Simulation summary

When a neutral Ta vacancy (site 1 of 3) in Ti3Ta3C4Si2 (P3m1) (48-atom cell, from the pure elements) is calculated with MACE-MPA-0 (machine-learned potential), the E_form is 3.53 eV.

We ran r²SCAN on the neutral Hg vacancy (VHg) (next to 1 S and 3 Te) in ordered HgS0.5Te0.5 (P6_3mc, #186) (32-atom supercell, elemental reference states) and found that its E_form is 1.19 eV.

We ran PBE on the neutral Sc vacancy (VSc) (site 2 of 3) in yttrium scandium indium nitride YSc3InN5 (Cm, #8) (30-atom supercell, elemental reference states) (remark: doubtful: it includes the strain energy of another functional's geometry) and found that its E_form is 9.07 eV.

When a neutral N vacancy in ZrMoN2 (P-6m2) (36-atom cell, from the pure elements) is calculated with PBEsol, the E_form is 3.16 eV.